orthorhombic BaRhBiSb (space group Cmcm) | r2SCAN+rVV10 | mean Bader charge on barium atoms: 1.28 e | mean Bader charge on rhodium atoms: -0.75 e | mean Bader charge on bismuth atoms: 0.04 e | mean Bader charge on antimony atoms: -0.57 e
rhombohedral SrPdGaAl (space group R3m) | r2SCAN | mean Bader charge on strontium atoms: 1.36 e | mean Bader charge on palladium atoms: -1.93 e | mean Bader charge on gallium atoms: -0.45 e | mean Bader charge on aluminum atoms: 1.02 e
MgMnCm2O6 (space group P21/c) | r2SCAN+U | mean Bader charge on magnesium atoms: 1.75 e | mean Bader charge on manganese atoms: 2.00 e | average QTAIM charge on Cm: 2.12 e | mean Bader charge on oxygen atoms: -1.33 e
cubic Ra2MgMoO6 (space group Fm-3m) | r2SCAN | mean Bader charge on radium atoms: 1.63 e | mean Bader charge on magnesium atoms: 1.77 e | mean Bader charge on molybdenum atoms: 2.81 e | mean Bader charge on oxygen atoms: -1.31 e
monoclinic SrCa2Pd2 (space group C2/c) | r2SCAN | mean Bader charge on strontium atoms: 1.27 e | mean Bader charge on calcium atoms: 1.18 e | mean Bader charge on palladium atoms: -1.81 e
orthorhombic Ca2Ni5Si4 (space group Fmmm) | r2SCAN | mean Bader charge on calcium atoms: 1.40 e | mean Bader charge on nickel atoms: -0.63 e | mean Bader charge on silicon atoms: 0.09 e
tetragonal ordered Zr0.5Ti0.5Bi2 (space group I422) | r2SCAN+rVV10 | mean Bader charge on zirconium atoms: 1.14 e | mean Bader charge on titanium atoms: 1.03 e | mean Bader charge on bismuth atoms: -0.54 e
orthorhombic YIrZn2 (space group Pnma) | r2SCAN | mean Bader charge on yttrium atoms: 1.69 e | mean Bader charge on iridium atoms: -1.68 e | mean Bader charge on zinc atoms: -0.01 e
trigonal Li2SnF6 (space group P-31m) | r2SCAN | mean Bader charge on lithium atoms: 0.92 e | mean Bader charge on tin atoms: 2.86 e | mean Bader charge on fluorine atoms: -0.78 e
Hf4Co3Ni (space group R-3m) | r2SCAN | mean Bader charge on hafnium atoms: 1.36 e | mean Bader charge on cobalt atoms: -1.35 e | mean Bader charge on nickel atoms: -1.39 e
RbCuZrTe2S (space group Cmcm) | r2SCAN+rVV10 | mean Bader charge on rubidium atoms: 0.79 e | mean Bader charge on copper atoms: 0.32 e | mean Bader charge on zirconium atoms: 1.91 e | mean Bader charge on tellurium atoms: -0.93 e | mean Bader charge on sulfur atoms: -1.16 e
tetragonal Fe6GaSi (space group P4/mmm) | r2SCAN | mean Bader charge on iron atoms: 0.04 e | mean Bader charge on gallium atoms: -0.03 e | mean Bader charge on silicon atoms: -0.23 e
orthorhombic Y4AuS2 (space group Cmcm) | r2SCAN | mean Bader charge on yttrium atoms: 1.57 e | mean Bader charge on gold atoms: -2.63 e | mean Bader charge on sulfur atoms: -1.75 e
orthorhombic FeGaGe (space group Fddd) | r2SCAN | mean Bader charge on iron atoms: -0.02 e | mean Bader charge on gallium atoms: 0.14 e | mean Bader charge on germanium atoms: -0.13 e
orthorhombic MgTaB4 (space group Immm) | r2SCAN | mean Bader charge on magnesium atoms: 1.69 e | mean Bader charge on tantalum atoms: 1.52 e | mean Bader charge on boron atoms: -0.80 e
orthorhombic Sc2Cr4Ge5 (space group Ibam) | r2SCAN | mean Bader charge on scandium atoms: 1.49 e | mean Bader charge on chromium atoms: 0.60 e | mean Bader charge on germanium atoms: -1.08 e
Li2Mn(AsO4)(CO3) (space group P21/m) | r2SCAN+U | mean Bader charge on lithium atoms: 0.93 e | mean Bader charge on manganese atoms: 1.87 e | mean Bader charge on carbon atoms: 2.37 e | mean Bader charge on arsenic atoms: 2.86 e | mean Bader charge on oxygen atoms: -1.28 e
monoclinic K2LiScCl6 (space group P2_1/c) | r2SCAN+rVV10 | mean Bader charge on potassium atoms: 0.87 e | mean Bader charge on lithium atoms: 0.92 e | mean Bader charge on scandium atoms: 2.02 e | mean Bader charge on chlorine atoms: -0.78 e
monoclinic LiSrGdSe3 (space group C2/m) | r2SCAN+rVV10 | mean Bader charge on lithium atoms: 0.90 e | mean Bader charge on strontium atoms: 1.52 e | mean Bader charge on gadolinium atoms: 1.85 e | mean Bader charge on selenium atoms: -1.42 e
cubic TiCr2Mn (space group F-43m) | r2SCAN | mean Bader charge on titanium atoms: 1.08 e | mean Bader charge on chromium atoms: -0.14 e | mean Bader charge on manganese atoms: -0.79 e
orthorhombic Nb2NiSi2 (space group Immm) | r2SCAN | mean Bader charge on niobium atoms: 1.05 e | mean Bader charge on nickel atoms: -0.81 e | mean Bader charge on silicon atoms: -0.64 e
tetragonal NbPd12Al3 (space group P4/mmm) | r2SCAN | mean Bader charge on niobium atoms: 1.55 e | mean Bader charge on palladium atoms: -0.55 e | mean Bader charge on aluminum atoms: 1.69 e
rhombohedral Sc4Ag2GaAl (space group R-3m) | r2SCAN | mean Bader charge on scandium atoms: 1.48 e | mean Bader charge on silver atoms: -1.46 e | mean Bader charge on gallium atoms: -1.77 e | mean Bader charge on aluminum atoms: -1.22 e
cubic Mg3TiPt2 (space group Fd-3m) | r2SCAN | mean Bader charge on magnesium atoms: 1.48 e | mean Bader charge on titanium atoms: 1.48 e | mean Bader charge on platinum atoms: -2.97 e